Within DFT (PBEsol), the (10-10) surface of 2H-indium arsenide (11.2 Å thick layer) is found to have an electron affinity (EA) of 4.31 eV. In experiments on InAs (F-43m), the electron affinity is 4.9 eV (300 K).
the Ru-Cu-Al compound RuCuAl2 (Cmme) was studied in MACE-MPA-0 (machine-learned potential), where its softest optical mode frequency at q = 0 (negative if unstable) equals 101.7 cm-1.
Within HSE03, the (110) surface of lithium arsenide (Li3As) (Fm-3m) (15.2 Å thick layer) is found to have a calculated bandgap of 1.59 eV.
The (100) surface of YAg2 (I4/mmm) (9.1 Å film) was studied in PW91, where its D(E) averaged from about 0.2 eV below to about 0.2 eV above E_F equals 0.594 states/eV per atom.